Q: What does PBEsol+SOC give for the vanadium lead oxide VPbO2 (R-3m) (-2% uniaxial deformation along [11-20])?
A: The net moment is 0.4 μB/atom.

Q: What does HISS+SOC give for RbHgAlF6 (P312) (remark: without LO-TO splitting)?
A: The top optical phonon is 566 cm-1.